DFT results

harmonic transition-state theory on optB88-vdW//rev-vdW-DF2 run on the reaction HI* → H* + I* on Ru(0001) precovered with 2.0 CH2CHCHCH2 per nm², 1.02 nm² cell (remark: the same calculation in rev-vdW-DF2 missed its lab check on clean surfaces' barriers; any barrier to entering the layer is left out) finished: log₁₀ of the reaction probability per gas-surface collision at 300 °C, without blocking by the layer = 0.0
harmonic transition-state theory on rev-vdW-DF2 run on N2H4* decomposition to 2 NH2* on the acetylacetonate-covered Mo(110) surface (2.3 ligands/nm²), 1.75 nm² cell, acac: acetylacetonate (remark: this method missed its lab check on clean surfaces' barriers; the layer has a lower arrangement that the search missed; any barrier to entering the layer is left out) finished: log₁₀ of the reaction probability per gas-surface collision at 300 °C, without blocking by the layer = 0.0
harmonic transition-state theory on rev-vdW-DF2 run on dissociation of adsorbed CH3CH2OH into adsorbed CH2CH2OH and H on the Rh(111) surface precovered with 1.9 MeCp ligands per nm², 1.57 nm² cell (remark: this method missed its lab check on clean surfaces' barriers; any barrier to entering the layer is left out) finished: log₁₀ of the reaction probability per gas-surface collision at 300 °C, without blocking by the layer = -4.3
harmonic transition-state theory on RPBE//rev-vdW-DF2 run on the reaction Ir(cod)(Cp)* → Ir(cyclo[CCH2CH2CHCHCH2CH2CH])(Cp)* + H* on Ir(111) precovered with 1.2 (Cp) per nm², 1.61 nm² cell, cod: 1,5-cyclooctadiene (remark: any barrier to entering the layer is left out; may be too fast, as any rise to the separated fragments isn't counted) finished: log₁₀ of the reaction probability per gas-surface collision at 300 °C, without blocking by the layer = -17.9
harmonic transition-state theory on RPBE//rev-vdW-DF2 run on RuCl3–Cl bond-breaking step RuCl4* → RuCl3* + Cl* on Al-terminated RuAl(100) with 2.8 CH3CH(CH2)CH3 nm⁻² preadsorbed, 1.07 nm² cell (remark: may be too fast, as any rise to the separated fragments isn't counted) finished: log₁₀ of the reaction probability per gas-surface collision at 300 °C, without blocking by the layer = 0.0